Calculated properties

[r2SCAN+rVV10] antipolar orthorhombic (Pbca) ZrO2 with Se on 1.56% of the anion sites, stress-free, Zr32O63Se cell (remark: not checked against measurements): calculated VBM–CBM gap (counting any defect levels) = 3.13 eV
[r2SCAN meta-GGA] amorphous InZnO_x (In/Zn = 1/5), Zn atom (bonded to 4 O; 3.90 Å from the defect) at interstitial H (charge -1; as a hydroxyl; nearest metals Zn at 2.4 Å, Zn at 2.4 Å, Zn at 2.7 Å, Zn at 2.7 Å and Zn at 3.0 Å) (remark: not checked against measurements; a learned potential made the glass; it may ionize in a larger cell; metals trap two of the electrons, and in HSE06 such forms are almost never as stable as charge +1; includes a lasting rearrangement of the glass; without the cell's charged background, about 0.2 eV higher per unit of positive charge; with the core hole its sign may differ): Zn 1s binding energy shift without final-state effects, relative to the Zn average in the defect-free film = -0.22 eV, Zn 1s binding energy shift in the initial-state approximation, relative to the same atom without the defect = 0.04 eV